r2SCAN meta-GGA run on Ga5FeHf [P4/mmm] finished: largest spin moment within a sphere = 1.74 μB
r2SCAN meta-GGA run on HgFe13Pr6 [I4/mcm] finished: states at the Fermi level = 0.77 per eV per atom
r²SCAN+U+rVV10 run on K5CrCl8 [Cmmm] finished: magnetisation = 0.077 T
r2SCAN meta-GGA run on PdLi6H8 [Fm-3m] finished: nearest neighbours (Pd–H) = 1.78 Å, nearest neighbours (Li–H) = 2.01 Å
r²SCAN+U+rVV10 run on MnCaCs2Br6 [P-3m1] finished: volume = 34 Å³/atom
r2SCAN meta-GGA run on ordered Cd0.5Zn0.5F2 [I41/a] finished: calculated band gap = 4.2 eV
r2SCAN meta-GGA run on Au3Ag4Ge [Immm] finished: mean interband ε2 from 800 to 2500 nm = 39
r2SCAN meta-GGA run on Ru3Ta [I4/mmm] finished: resistivity times mean free path along worst axis = 9.36 ×10⁻¹⁶ Ω m²